compound, functional, remark, result
"F-43m BeTe(110)/P4mm BaTiO3(100), coincidence cell 4", r2SCAN+rVV10, -, work of separation 0.659 J/m²; shortest distance across 1.64 Å; interface dipole 1.01 eV
P2_1/c La2SiO5(010)/Fdd2 Au2O3(100), r2SCAN+rVV10 with HSE06 band edges, -, valence offset (film less substrate) -0.273 eV; conduction offset (film less substrate) 3.47 eV
Pbcn W2C(010)/I-42d CuInSe2(101), r2SCAN+rVV10, -, shortest distance across 1.96 Å; interface dipole -0.110 eV
"Fm-3m RbCl(110)/F-43m BeSe(110), coincidence cell 2", r2SCAN+rVV10, -, work of separation 0.184 J/m²; shortest distance across 3.39 Å; interface dipole -0.440 eV
Pm-3m LaMg(100)/P-3m1 CaMg2Sb2(0001), r2SCAN+rVV10 with HSE06 band edges, this method failed a lab check: a barrier's change between two metals on one substrate, electron barrier 0.0524 eV; hole barrier 1.12 eV
Pnma SrRuO3(100)/F-43m BP(110), r2SCAN+rVV10 with HSE06 band edges, this method failed a lab check: a barrier's change between two metals on one substrate, electron barrier 1.39 eV; hole barrier 0.564 eV
Cmcm Ta3N5(110)/P4/nmm WO3(001), r2SCAN+rVV10, -, work of separation 0.694 J/m²; shortest distance across 2.12 Å; interface dipole -0.593 eV
"junction between BiLuO3 and La0.5Bi0.5In0.5Y0.5O3, pseudomorphic on La0.5Bi0.5In0.5Y0.5O3(001)", a dielectric-dependent hybrid with spin–orbit coupling, -, hole barrier from the first layer into the second 0.299 eV; calculated first layer's gap 3.56 eV; calculated second layer's gap 4.21 eV
P6_3/mmc BaAgP(10-10)/Fd-3m Ge(100), r2SCAN+rVV10 with HSE06 band edges, -, valence offset (film less substrate) -0.250 eV; conduction offset (film less substrate) -0.186 eV
P42/mnm MgF2(100) on P4/nmm BaZrN2(001), r2SCAN+rVV10 with HSE06 band edges, -, valence offset (film less substrate) -8.57 eV; conduction offset (film less substrate) -0.917 eV
R-3m AgScO2(01-12)/P3_121 Se(10-10), r2SCAN+rVV10 with HSE06 band edges, -, valence offset (film less substrate) -0.375 eV; conduction offset (film less substrate) 1.57 eV
rock salt-structured SrO(001) with a Nb(110) overlayer, r2SCAN+rVV10, this method failed a lab check: a work of adhesion's change between two substrates, work of separation 1.13 J/m²; work of adhesion (at most twice the metal's surface energy) 1.13 J/m²; contact angle 123 degrees
I4_1md TaP(101)/Fm-3m Au(111), r2SCAN+rVV10, -, work of separation 2.51 J/m²; shortest distance across 2.35 Å; contact potential -0.615 eV
P6_3/mmc NiSb(10-10)/Fm-3m HfN(100), r2SCAN+rVV10, -, work of separation 1.60 J/m²; shortest distance across 2.86 Å; contact potential 2.55 eV
"junction between BaTiO3 and KNbO3, pseudomorphic on KNb0.5Sb0.5O3(001)", a dielectric-dependent hybrid with spin–orbit coupling, this method failed a lab check: barrier for electrons, electron barrier from the first layer into the second -0.357 eV
"Fm-3m Cu(111)/P-3m1 Nd2O3(0001), coincidence cell 2", r2SCAN+rVV10, this method failed a lab check: work of separation, work of separation 1.01 J/m²